Simulation summary

Co2AgSn4 (#166), (10-11) face, t_film = 10.7 Å
functional: HISS
DOS within ~0.2 eV of EF: 0.471 states/eV per atom